DFT results

r2SCAN+U run on Na2MoF6 (P-31m) finished: calculated density = 3.52 g/cc, decomposition energy ΔEd (compound minus competing phases) = 11 meV per atom
r2SCAN run on monoclinic Cr5Te8 (C2/m) finished: calculated density = 6.32 g/cc, decomposition energy ΔEd (compound minus competing phases) = -2 meV per atom, E_coh = 3.18 eV per atom, N(EF) = 0.30 per eV per atom
PBEsol run on ScNi2Si3 (I4/mmm) finished: calculated density = 4.92 g/cc, decomposition energy ΔEd (compound minus competing phases) = 24 meV per atom, N(EF) = 0.50 per eV per atom
r2SCAN run on orthorhombic BaSi2 (Pnma) finished: calculated density = 3.63 g/cc, decomposition energy ΔEd (compound minus competing phases) = -30 meV per atom, E_coh = 4.25 eV per atom [lab value: density = 3.54 g/cm³ (orthorhombic BaSi2 type)]
r2SCAN run on Co2Ni6Cu3 (R-3m) finished: calculated density = 9.27 g/cc, decomposition energy ΔEd (compound minus competing phases) = 34 meV per atom, E_coh = 4.44 eV per atom, N(EF) = 0.77 per eV per atom
r2SCAN run on MgBe2Se3 (Cmc21) finished: calculated density = 3.89 g/cc, E_coh = 3.90 eV per atom
r2SCAN run on RbKSiO3 (Ama2) finished: calculated density = 3.19 g/cc, decomposition energy ΔEd (compound minus competing phases) = 24 meV per atom, E_coh = 4.96 eV per atom
r2SCAN+rVV10 run on Sc3Si5 (P-62m) finished: calculated density = 3.44 g/cc, E_coh = 5.24 eV per atom, N(EF) = 0.401 per eV per atom
r2SCAN run on TaCoSi (Pnma) finished: calculated density = 11.38 g/cc, decomposition energy ΔEd (compound minus competing phases) = -119 meV per atom, E_coh = 6.46 eV per atom, N(EF) = 0.22 per eV per atom
r2SCAN+U run on Ge2V2O7 (C2/c) finished: calculated density = 4.26 g/cc, decomposition energy ΔEd (compound minus competing phases) = 58 meV per atom
r2SCAN+rVV10 run on dolomite CaMg(CO3)2 (R-3) finished: calculated density = 2.91 g/cc, E_coh = 6.03 eV per atom [lab value: density = 2.85 g/cm³ (dolomite, specific gravity)]
r2SCAN run on ZnIn2GeN4 (I-42m) finished: calculated density = 6.57 g/cc, decomposition energy ΔEd (compound minus competing phases) = 47 meV per atom, E_coh = 3.83 eV per atom
r2SCAN run on LiScO2 (R-3m) finished: calculated density = 3.44 g/cc, decomposition energy ΔEd (compound minus competing phases) = 44 meV per atom, E_coh = 6.03 eV per atom
r2SCAN run on Zr2MnFe3 (P63/mmc) finished: calculated density = 7.34 g/cc, decomposition energy ΔEd (compound minus competing phases) = 23 meV per atom, E_coh = 4.94 eV per atom, N(EF) = 0.38 per eV per atom
r2SCAN+rVV10 run on (HPOI3)(AsF6) (Pnma) finished: calculated density = 3.90 g/cc, decomposition energy ΔEd (compound minus competing phases) = 219 meV per atom, E_coh = 3.23 eV per atom
r2SCAN+rVV10 run on CON6 (Pnma) finished: calculated density = 1.82 g/cc, decomposition energy ΔEd (compound minus competing phases) = 607 meV per atom, E_coh = 4.60 eV per atom